Computed values

| Compound | Space group | Theory | Directionally averaged hole effective mass (harmonic mean) [mₑ] |
|---|---|---|---|
| CdHgZnS3 | P3m1 | vdW-DF-cx | 0.187 |